DFT results

Q: What does r2SCAN meta-GGA give for Ar_i diffusion in wurtzite gallium nitride (path: the lowest for long-range travel within one plane, charge 0) (remark: not checked against measurements)?
A: The migration energy is 1.26 eV, the activation volume for migration (positive when the barrier increases with pressure) is 1.4 Å^3, the slope of migration energy vs. tensile biaxial strain in the (001) plane is -234 meV/%, the lowest (signed) strain coefficient of the migration energy among orientations, under uniaxial tension along [100] is -85 meV/% and the upper limit over orientations of the slope of hopping barrier versus tensile strain, uniaxial loading along [100] is -68 meV/%.

Task: estimate the binary-encounter-Bethe (BEB) theory on Hartree-Fock orbitals with an ωB97M-V threshold result for gaseous TaI4 (name: tantalum tetraiodide) (remark: not checked against measurements; its ionization threshold is unsure; Hartree-Fock's electronic state may differ from DFT's).
Answer: peak electron-impact total ionization cross section (TICS) 24.3 Å² and electron ionization (EI) cross-section peak energy 56 eV